Computed values

* MoHf₂C₃ [P6₃mc, #186]: GGA-PBE net magnetization 0.08 Bohr magnetons per atom
* TiTaAl₄ [Imma, #74], (100)-plane biaxial strain: +1.6%: GGA-PBEsol lattice parameter along the a axis 3.883 angstrom, cell length b 3.996 angstrom, c-axis lattice parameter 24.75 angstrom, density ρ 5.824 g/cm³, mean nearest-neighbour distance 2.722 angstrom, smallest first-neighbour distance of tantalum 2.740 angstrom
* CdZn4Se5 [R3m], -1% biaxial strain in the (0001) plane: Stillinger-Weber (force field) strain energy per atom 1.827 meV/atom, average in-plane stress (tensile positive) -1.221 GPa
* AgAl [Pmmn, #59], (010)-plane biaxial strain: +1.2%: PET-MAD-S 1.6 (machine-learned potential) strain energy per atom 1.950 meV/atom, average in-plane stress (tensile positive) 1.503 GPa